According to vdW-DF3-opt1, KAlSbH [R3m, rhombohedral] (+2% isotropic strain within the (0001) plane) has a mean in-plane stress, positive in tension of 1.620 GPa.